GGA-PBEsol predicts that InGa₃Al₃P₇ [Cm] has a formation energy from the elements of -0.4 eV/atom.